Computed values

According to HISS+SOC, hexagonal Mg3Zr (P-6m2) has an atomic volume of 22.6 Å^3/atom.